First-principles data

Q: What does SCAN give for VWSi4 (space group #22) (remark: doubtful: it includes the strain energy of another functional's geometry)?
A: The E_form is -0.3 eV/atom.

Q: What does DFT-PBEsol give for Ba2InSbO6 (space group P4/mmm)?
A: The E_form is -2.2 eV/atom.